Simulation summary

With r2SCAN, we obtain for Hf3Zn2In in P4/mmm a density of states within about 0.4 eV of the Fermi energy of 0.739 states/eV per atom, a shear modulus (VRH average) of 47.86 GPa, a Hill-averaged Young's modulus of 125.8 GPa, a stiffness matrix element C11 of 156.4 GPa, a stiffness matrix element C12 of 86.85 GPa and a stiffness matrix element C13 of 95.37 GPa.
Calculations on Al substituting for B (6-fold site) in Ru2B3 in P63/mmc (1 in 24) with optB86b-vdW yield a density of states within about 0.4 eV of the Fermi energy of 0.246 states/eV per atom.
Calculations on neutral V_Sc (site 2 of 3) in Sc5SiTe5 in P-1 (33-atom cell) with r2SCAN yield a density of states within about 0.4 eV of the Fermi energy of 0.167 states/eV per atom.
Calculations on SrZn3Sb3 in R-3 with HSE06 (remark: doubtful) yield a density of states within about 0.4 eV of the Fermi energy of 0.331 states/eV per atom.
Calculations on Ca2AgCu3Sn4 in C222 with vdW-DF yield a density of states within about 0.4 eV of the Fermi energy of 0.390 states/eV per atom.
With HSE06, we obtain for Ba3CaCo2Na2N2 in Fmmm a density of states within about 0.4 eV of the Fermi energy of 0.426 states/eV per atom.
With r2SCAN, we obtain for neutral V_S (next to 4 Mo) in Chevrel-phase YMo6S8 (30-atom cell) a density of states within about 0.4 eV of the Fermi energy of 0.362 states/eV per atom.
With r²SCAN+rVV10, we obtain for Sr3MgN in Pm-3m a density of states within about 0.4 eV of the Fermi energy of 0.752 states/eV per atom.
Calculations on a sheet of Co2AsTe2 with HSE06 yield a density of states within about 0.4 eV of the Fermi energy of 0.164 states/eV per atom.
With HSE06, we obtain for Pb substituting for Ta in Ta3Sn in Pm-3n (1 in 24) a density of states within about 0.4 eV of the Fermi energy of 0.542 states/eV per atom.
Calculations on a neutral N vacancy (next to 1 Mo, 4 Ti and 1 Zr) in Zr2Ti4MoN7 in P-1 (42-atom cell) with HSEsol (remark: doubtful: the cells may differ in a second way, such as a distortion that only some of them made, so their differences needn't come from the stated change) yield a density of states within about 0.4 eV of the Fermi energy of 0.293 states/eV per atom.
Calculations on Cu_Fe (next to 8 Fe) in D03 Fe3Ga in Fm-3m (1 in 24) with r²SCAN+rVV10 yield a density of states within about 0.4 eV of the Fermi energy of 0.733 states/eV per atom, a degree of spin polarisation around EF of -54.66 % and a largest single-site spin moment (m_max) of 2.713 μB.
Calculations on neutral Rh_Mn in MnRh5Cu2 in I4/mmm (32-atom cell) with PBEsol (remark: doubtful: it relaxed to a cell whose proportions differ from the given one's by over 8%) yield a density of states within about 0.4 eV of the Fermi energy of 1.064 states/eV per atom, a degree of spin polarisation around EF of 14.65 %, a net magnetic moment of the simulation cell (spin only) of 5.327 μB and a largest single-site spin moment (m_max) of 2.465 μB.
Calculations on SrRu2Ge2 in I4/mmm with rev-vdW-DF2 yield a density of states within about 0.4 eV of the Fermi energy of 0.509 states/eV per atom.
With r²SCAN+SOC, we obtain for Ca2Cu4GaSi3 in P-4m2 a density of states within about 0.4 eV of the Fermi energy of 0.380 states/eV per atom.
Calculations on BaSn2Ge2 in I4/mmm with r2SCAN yield a density of states within about 0.4 eV of the Fermi energy of 0.356 states/eV per atom.